1. cubic Y2O3 [Ia-3], Ca on Y's site next to Hf on Y's site, charge -1, spin 1/2, on the Y site with 6 O at a mean 2.28 Å and the Y site with 6 O at a mean 2.28 Å, about C1 symmetry, nucleus: Y with 6 O at 2.24 to 2.38 Å, 3.8 Å from the atom with the most spin: r²SCAN on HSE06 geometries net spin on the atom (in its Voronoi cell) 0.143 electrons
2. germanium (Ge), substitutional Sn next to the H interstitial, at the measured lattice, charge 0, spin 1/2, about C3v symmetry, nucleus: Sn with 4 Ge at 2.60 to 2.84 Å, part of the defect and with the most spin: PBEsol on HSE06 geometries (remark: this charge is never the stable one; not a gapped ground state in this method; sensitive to the k-mesh) net spin on the atom (in its Voronoi cell) 0.081 electrons
3. alpha-aluminium oxide [#167], C incorporated on the Al sublattice next to La incorporated on the Al sublattice, charge -2, spin 1/2, about C1 symmetry, nucleus: C with 2 O at 1.41 to 1.43 Å, 1 Al at 2.11 Å and 1 La at 2.78 Å, part of the defect and with the most spin: r²SCAN on HSE06 geometries net spin on the atom (in its Voronoi cell) 0.722 electrons
4. monoclinic zirconium oxide, Nb incorporated on the Zr sublattice next to the F interstitial, charge -1, spin 1/2, about C1 symmetry, nucleus: Nb with 7 O at 1.97 to 2.39 Å, part of the defect and with the most spin: DD-PBE0 on HSE06 geometries net spin on the atom (in its Voronoi cell) 0.762 electrons
5. elemental silicon (Si), substitutional Zn next to the Cr interstitial, charge -1, spin 5/2, about C3v symmetry, nucleus: Si with 4 Si at 2.32 to 2.41 Å and 1 Cr at 2.51 Å, 2.51 Å from the atom with the most spin, mean of 3 alike: PBEsol on HSE06 geometries net spin on the atom (in its Voronoi cell) 0.125 electrons
6. tetragonal hafnium(IV) silicate (HfSiO4) [#141], B incorporated on the Si sublattice next to F incorporated on the O sublattice, charge +1, spin 1/2, about Cs symmetry, nucleus: F with 2 Hf at 2.10 to 2.23 Å, 1 B at 2.23 Å and 1 O at 2.39 Å, part of the defect, 2.42 Å from the atom with the most spin: PBEsol on HSE06 geometries net spin on the atom (in its Voronoi cell) 0.000 electrons
7. cubic carbon (C) [#227], substitutional Ga, charge 0, spin 1/2, about C3v symmetry, nucleus: C with 4 C at 1.52 to 1.56 Å, 4.17 Å from the atom with the most spin, mean of 3 alike: r²SCAN on HSE06 geometries net spin on the atom (in its Voronoi cell) 0.016 electrons
8. ordered Hf0.5Zr0.5O2 [#7], La incorporated on the Hf sublattice next to La incorporated on the Zr sublattice, polar orthorhombic phase, Hf and Zr in alternate (001) planes, charge -1, spin 1/2, about C1 symmetry, nucleus: Hf with 7 O at 1.99 to 2.23 Å, 2.21 Å from the atom with the most spin: r²SCAN on HSE06 geometries (remark: this charge is never the stable one; the defect's images may have set the spin's place) net spin on the atom (in its Voronoi cell) -0.015 electrons
9. HfO2 [Pca21], C on O's site next to La on Hf's site, charge 0, spin 1/2, on the O site with 4 Hf at a mean 2.18 Å, about C1 symmetry, nucleus: Hf with 7 O at 1.99 to 2.61 Å and 1 C at 2.14 Å, 2.14 Å from the atom with the most spin: PBEsol on HSE06 geometries (remark: the electron may be partly the host's own) net spin on the atom (in its Voronoi cell) 0.005 electrons
10. aluminium nitride (AlN), Ru incorporated on the Al sublattice, charge -1, spin 1, about C3v symmetry, nucleus: Ru with 4 N at 2.11 to 2.13 Å, part of the defect and with the most spin: r²SCAN on HSE06 geometries (remark: the ground state is unsure) net spin on the atom (in its Voronoi cell) 1.429 electrons
11. 4H-carborundum [#186], B incorporated on the C sublattice next to Mg incorporated on the Si sublattice, 4H polytype, charge -2, spin 1/2, on the quasi-cubic site of C and the quasi-cubic site of Si, about C3v symmetry, nucleus: Si with 4 C at 1.82 to 1.91 Å, 4.95 Å from the atom with the most spin, mean of 3 alike: r²SCAN on HSE06 geometries net spin on the atom (in its Voronoi cell) 0.005 electrons
12. zinc-blende InP [F-43m], N on P's site next to O on P's site, charge 0, spin 1/2, about Cs symmetry, nucleus: In with 1 N at 2.23 Å and 3 P at 2.58 to 2.59 Å, 3.72 Å from the atom with the most spin: PBEsol on HSE06 geometries net spin on the atom (in its Voronoi cell) 0.017 electrons
13. gallium monoarsenide (GaAs), C incorporated on the As sublattice next to an As-site vacancy, charge -1, spin 1/2, about C1 symmetry, nucleus: Ga with 3 As at 2.50 to 2.65 Å and 1 Ga at 2.84 Å, 3.51 Å from the atom with the most spin: HSE06 (remark: this charge is never the stable one) net spin on the atom (in its Voronoi cell) 0.045 electrons, net s spin on the atom (in its PAW sphere) 0.012 electrons, net p spin on the atom (in its PAW sphere) 0.008 electrons, net d spin on the atom (in its PAW sphere) 0.008 electrons
14. beta-trisilicon tetranitride, Ir interstitial, charge +1, spin 1, about S6 symmetry, nucleus: Si with 4 N at 1.72 to 1.76 Å, 3.47 Å from the atom with the most spin, mean of 6 alike: HSE06 net spin on the atom (in its Voronoi cell) 0.002 electrons, net d spin on the atom (in its PAW sphere) 0.001 electrons
15. antiferrodistortive strontium titanium oxide, Cr incorporated on the Ti sublattice, charge +1, spin 1/2, about C1 symmetry, nucleus: Cr with 6 O at 1.75 to 2.11 Å, part of the defect and with the most spin: PBEsol on HSE06 geometries (remark: some of the distortion may be the host's own) net spin on the atom (in its Voronoi cell) 0.897 electrons
16. zinc-blende Si0.5Ge0.5 [#216], Hg incorporated on the Si sublattice, an ordered alloy, charge 0, spin 1, about C3v symmetry, nucleus: Ge with 4 Si at 2.40 to 2.41 Å, 3.83 Å from the atom with the most spin, mean of 6 alike: DD-PBE0 on HSE06 geometries (remark: the ground state is unsure) net spin on the atom (in its Voronoi cell) 0.032 electrons
17. gallium mononitride (GaN), Mn incorporated on the Ga sublattice next to Zn incorporated on the Ga sublattice, charge -1, spin 2, about Cs symmetry, nucleus: Mn with 4 N at 1.89 to 2.01 Å, part of the defect and with the most spin: r²SCAN on HSE06 geometries net spin on the atom (in its Voronoi cell) 3.726 electrons